Computed values

Formula & Symmetry & System & Method & Remark & Result \\
\hline
PbSiC$_{2}$ & P3m1, No. 156 & Ga atom occupying a Si lattice site (Ga$_{\mathrm{Si}}$) (site 2 of 3), 1 of 9 replaced & PET-OMat-S+D3(BJ) (machine-learned potential) & - & energy of substitution 0.88 eV \\
WSeTe & R3m & sheet, 3 layers & PBE+rVV10L & doubtful & ionization potential 3.68 eV \\